{"compound": "Pd6FeTe", "space_group": "No. 123", "method": "r2SCAN + SOC", "magnetic anisotropy constant [MJ/m³]": 0.10, "magnetic anisotropy energy [meV per magnetic atom]": 0.079, "magnetic anisotropy field [T]": 0.60, "magnetic hardness parameter": 0.84, "bound on the energy product [kJ/m³]": 36}
{"compound": "AgAsSe2", "space_group": "R-3m", "system": "on the r2SCAN structure", "method": "G0W0 and the Wannier-Mott model, for the lowest exciton, which may be dark or indirect", "remark": "estimated for the indirect exciton, with the direct one at 1.10 eV, and with the binding by the Wannier–Mott model", "calculated optical gap [eV]": 0.37, "experiment": "AgAsSe2 (rocksalt (B1), Fm-3m): band gap 0.9 eV"}
{"compound": "Pt4Pd5Rh", "space_group": "No. 12", "method": "r2SCAN + SOC", "orbital moments (spins along [0.70 0 1], Rh) [μB]": 0.089, "orbital moments (spins along [−0.36 0 1], Rh) [μB]": 0.057}
{"compound": "PbSe(100) on Zn2SnO4(001) [spinel (100)]", "method": "r2SCAN+rVV10 with HSE06 band edges", "valence offset (film less substrate) [eV]": 2.33, "conduction offset (film less substrate) [eV]": -0.34}
{"compound": "Al2Ir2FeHf2Mg", "space_group": "No. 115", "method": "r²SCAN", "field gradient's asymmetry (Hf)": 0.75}
{"compound": "GaIrNiTa", "space_group": "No. 119", "method": "r2SCAN + SOC", "orbital moments (spins along c, Ta) [μB]": 0.001, "orbital moments (spins along c, Ir) [μB]": 0.038, "orbital moments (spins along a, Ir) [μB]": 0.008}
{"compound": "Mo3InLiO8", "space_group": "No. 156", "system": "In-on-Li antisite defect, Δμ at the growth limit of lowest defect ΔH_f", "method": "r2SCAN with HSE06 band edges", "remark": "further charges may be stable", "formation energy with Fermi level at valence band top (charge +2) [eV]": -1.36}
{"compound": "GaZnON", "space_group": "No. 29", "system": "Zn vacancy defect", "method": "DD-RSH-CAM", "transition level above valence band (-1/-2) [eV]": 2.62, "transition level below conduction band (-1/-2) [eV]": 0.81}
{"compound": "ScNi2B2", "space_group": "I4/mmm", "method": "r²SCAN", "mean spins with what they induce (Ni) [μB]": 0.18}
{"compound": "Hf2BiBa3O9", "space_group": "No. 164", "method": "r²SCAN", "magnetic moment [μB per atom]": 0.00}
{"compound": "Ag2Cs3Cl2F5", "space_group": "No. 139", "method": "r²SCAN", "Curie Weiss temperature [K]": 22}
{"compound": "PtIr2Fe", "space_group": "No. 119", "method": "r²SCAN", "field gradient Vzz (Pt) [×10²¹ V/m²]": 4.25, "field gradient's asymmetry (Pt)": 0.00}
{"compound": "Ge4SiS6", "space_group": "No. 9", "method": "HSE06 + SOC", "undoped conductivity over relaxation time (900 K) [×10¹⁸ per Ω m s]": 1.3e-05}
{"compound": "Al2Ir2Y", "space_group": "No. 139", "method": "r²SCAN", "field gradient Vzz (Ir) [×10²¹ V/m²]": -26.1, "field gradient's asymmetry (Ir)": 0.00, "quadrupole coupling size (Ir) [MHz]": 515, "highest NQR line (Ir) [MHz]": 258}
{"compound": "AuPd6Mn2", "space_group": "No. 69", "method": "r²SCAN", "field gradient Vzz (Au) [×10²¹ V/m²]": -7.34, "field gradient's asymmetry (Au)": 0.15}
{"compound": "SrLaAuZn", "space_group": "P4mm", "system": "197Au Mössbauer spectrum", "method": "r²SCAN", "quadrupole splitting (Au) [mm/s]": -1.43, "field gradient Vzz (Au) [×10²¹ V/m²]": -13.5, "field gradient's asymmetry (Au)": 0.00}
{"compound": "CaIrIn5", "space_group": "P4/mmm", "method": "r²SCAN", "field gradient Vzz (Ir) [×10²¹ V/m²]": 2.24, "field gradient's asymmetry (Ir)": 0.00, "quadrupole coupling size (Ir) [MHz]": 44.3, "highest NQR line (Ir) [MHz]": 22.1}
{"compound": "Cu2Mg", "space_group": "No. 227", "method": "vdW-DF-cx", "elastic constant C33 [GPa]": 139, "elastic constant C44 [GPa]": 48.0, "elastic constant C66 [GPa]": 48.0, "experiment": "C44 42.3 GPa"}
{"compound": "MnCsH3", "space_group": "No. 194", "method": "r2SCAN + SOC", "magnetic anisotropy constant [MJ/m³]": -0.11, "magnetic anisotropy energy [meV per magnetic atom]": -0.062}
{"compound": "TiCu3LiS4", "space_group": "No. 215", "system": "single point on the r2SCAN geometry", "method": "G0W0@PBE", "calculated least direct gap [eV]": 3.13}
{"compound": "rhombohedral AlLaO3", "space_group": "No. 167", "system": "Ca atom occupying a La lattice site adjacent to a Ca atom occupying a La lattice site", "method": "HSE06", "remark": "the host may rearrange around Ca_La–Ca_La(+1); a lower state of Ca_La–Ca_La(+1) may be missing; shallow levels aren't counted", "highest stable charge [e]": 1}
{"compound": "amorphous Al0.9Si0.1O1.55/Si insulator-semiconductor interface", "method": "r²SCAN", "remark": "a learned potential made the glass; this method failed its lab check", "insulator density [g/cm³]": 2.859, "insulator's optical permittivity": 2.587}
{"compound": "Sr2Ir3O8", "space_group": "C2/m", "method": "r²SCAN", "Curie Weiss temperature [K]": -15}
{"compound": "CaBa2AsO6", "space_group": "No. 225", "method": "r²SCAN", "Curie temperature [K]": 108, "spin wave stiffness [meV Å²]": 611, "exchange stiffness [pJ/m]": 1.7}